{"formula": "monoclinic Cu₂Au₃Zn₂", "sg": "C2/m", "xc": "DFT (r2SCAN)", "shear modulus of elasticity [GPa]": 32.9, "elastic modulus [GPa]": 91.2, "Poisson's ratio": 0.39, "density [g cm⁻³]": 13.3, "bulk modulus of elasticity [GPa]": 132, "universal anisotropic index": 1.2}
{"formula": "Sr2RhH7", "sg": "C2/c", "xc": "r2SCAN shifted to the HSE06 gap", "long-wavelength refractive index": 2.02, "optical permittivity ε_opt": 4.07, "n at 589 nm": 2.09, "long-wavelength birefringence": 0.012, "optical anisotropy Δn (589 nm)": 0.016, "ν_d": 20}
{"formula": "monoclinic VSI", "sg": "P2₁/m", "xc": "r2SCAN+rVV10", "n(V 3d) per atom summed over filled states": 3.7, "occupied V 3d band center relative to the Fermi level [eV]": -1.91, "n(S 3p) per atom summed over filled states": 4.6, "occupied S 3p band center relative to the Fermi level [eV]": -3.80, "n(I 5p) per atom summed over filled states": 5.3, "occupied I 5p band center relative to the Fermi level [eV]": -2.31}
{"formula": "trigonal LiAg₅Br₆", "sg": "P3m1", "xc": "r2SCAN+rVV10", "enthalpy of formation [eV/atom]": -0.57}
{"formula": "monoclinic TmMoO₄F", "sg": "P2₁/c", "xc": "DFT (r2SCAN)", "conduction-band effective mass [m0]": 4.10}
{"formula": "hexagonal HfPdGa", "sg": "P6̄2m", "xc": "DFT (r2SCAN)", "imaginary dielectric function ε_2 (interband only) at 0.5 eV": 5.8, "imaginary dielectric function ε_2 (interband only) at 0.75 eV": 16, "imaginary dielectric function ε_2 (interband only) at 1 eV": 33, "imaginary dielectric function ε_2 (interband only) at 1.25 eV": 28, "imaginary dielectric function ε_2 (interband only) at 1.5 eV": 26, "imaginary dielectric function ε_2 (interband only) at 2 eV": 24}
{"formula": "CsKIn2I8", "sg": "R-3", "xc": "hybrid DFT (HSE06)", "computed E_gap [eV]": 3.47}
{"formula": "CaPtAl5", "sg": "P4/mmm", "xc": "DFT (r2SCAN)", "incompressibility [GPa]": 89}
{"formula": "tetragonal LaRhPF", "sg": "P4/nmm", "xc": "DFT (r2SCAN)", "minimum Rh–P interatomic distance [Å]": 2.38, "minimum La–F interatomic distance [Å]": 2.57}
{"formula": "LaMnAgSi2", "sg": "I-4m2", "xc": "DFT (r2SCAN)", "principal component of the electric field gradient at the lanthanum site [×10²¹ V/m²]": 3.26, "asymmetry parameter of the electric field gradient at La": 0.00, "magnitude of the La quadrupole coupling constant [MHz]": 16.2, "highest nuclear quadrupole resonance frequency of lanthanum [MHz]": 3.48, "principal component of the electric field gradient at the manganese site [×10²¹ V/m²]": -2.37, "asymmetry parameter of the electric field gradient at Mn": 0.00}
{"formula": "triplite-type Co₂(PO₄)F", "xc": "r2SCAN+U", "shear modulus of elasticity [GPa]": 51.8, "elastic modulus [GPa]": 138, "Poisson's ratio": 0.33, "density [g cm⁻³]": 4.32, "bulk modulus of elasticity [GPa]": 132, "universal anisotropic index": 0.16}
{"formula": "hexagonal Ta₃AsS₃", "sg": "P6₃/m", "xc": "DFT (r2SCAN)", "imaginary dielectric function ε_2 (interband only) at 0.5 eV": 28, "imaginary dielectric function ε_2 (interband only) at 0.75 eV": 22, "imaginary dielectric function ε_2 (interband only) at 1 eV": 13, "imaginary dielectric function ε_2 (interband only) at 1.25 eV": 10, "imaginary dielectric function ε_2 (interband only) at 1.5 eV": 11, "imaginary dielectric function ε_2 (interband only) at 2 eV": 11}
{"formula": "tetragonal Na₃Ba₄Mg", "sg": "P4/mmm", "xc": "DFT (r2SCAN)", "minimum Ba–Mg interatomic distance [Å]": 3.81, "minimum Na–Ba interatomic distance [Å]": 4.08}
{"formula": "cubic TaCo₄Zn", "sg": "F4̄3m", "xc": "DFT (r2SCAN)", "small-sphere absorption in water over the 400–700 nm range [μm²/μm³]": 12, "small-sphere absorption in water over the 700–1350 nm range [μm²/μm³]": 3.8}
{"formula": "tetragonal Nb₂Fe₅AlB₂", "sg": "P4/mbm", "xc": "DFT (r2SCAN)", "average net Bader charge per Nb atom [e]": 1.26, "average net Bader charge per Fe atom [e]": -0.58, "average net Bader charge per Al atom [e]": 1.83, "average net Bader charge per B atom [e]": -0.73}
{"formula": "orthorhombic WMoRuPt", "sg": "Pmmm", "xc": "DFT (r2SCAN)", "DOS at E_F with SOC [per eV per atom]": 0.56}
{"formula": "Sn4Te2SeS", "sg": "P2/m", "xc": "hybrid DFT (HSE06)", "computed E_gap [eV]": 0.00}
{"formula": "orthorhombic TiPO₄", "sg": "Pnma", "xc": "r2SCAN+U", "magnetization M [Bohr magnetons per atom]": 0.17}
{"formula": "monoclinic Ca₃LaMn₄O₁₂", "sg": "Pm", "xc": "r2SCAN+U", "Drude plasma frequency [eV]": 2.38, "Fermi-surface rms average of v_F [×10⁵ m/s]": 4.61, "figure of merit ρ_0λ [×10⁻¹⁶ Ω m²]": 41.9, "minimum plasma frequency [eV]": 2.28, "ħω_p (max) [eV]": 2.54, "best-axis ρλ [×10⁻¹⁶ Ω m²]": 37.6}
{"formula": "rhombohedral Mg₃Rh₃In", "sg": "R3̄m", "xc": "DFT (r2SCAN)", "imaginary dielectric function ε_2 (interband only) at 0.5 eV": 20, "imaginary dielectric function ε_2 (interband only) at 0.75 eV": 19, "imaginary dielectric function ε_2 (interband only) at 1 eV": 21, "imaginary dielectric function ε_2 (interband only) at 1.25 eV": 24, "imaginary dielectric function ε_2 (interband only) at 1.5 eV": 26, "imaginary dielectric function ε_2 (interband only) at 2 eV": 21}
{"formula": "tetragonal FeCo₂Ir", "sg": "P4/mmm", "xc": "DFT (r2SCAN)", "DOS at E_F with SOC [per eV per atom]": 0.66, "SOC-corrected cohesive energy [eV/atom]": 5.14}
{"formula": "monoclinic Li₃MnPtO₆", "sg": "C2", "xc": "r2SCAN shifted to the HSE06 gap", "long-wavelength refractive index": 3.62, "optical permittivity ε_opt": 13.1, "n at 589 nm": 1.92, "long-wavelength birefringence": 2.316, "optical anisotropy Δn (589 nm)": 0.817, "photon energy hν at the 1 per micron onset of direct absorption [eV]": 0.74}
{"formula": "triclinic Ti₂Mo₁₃", "sg": "P1̄", "xc": "DFT (r2SCAN)", "Drude plasma frequency [eV]": 5.79, "Fermi-surface rms average of v_F [×10⁵ m/s]": 6.38, "figure of merit ρ_0λ [×10⁻¹⁶ Ω m²]": 10.0, "minimum plasma frequency [eV]": 5.35, "ħω_p (max) [eV]": 6.14, "best-axis ρλ [×10⁻¹⁶ Ω m²]": 9.27}
{"formula": "BaRhGa2", "sg": "Cmcm", "xc": "DFT (r2SCAN)", "spectral width of the indefinite-permittivity range [eV]": 0.00, "interband ε_2 averaged over 800–2500 nm": 36}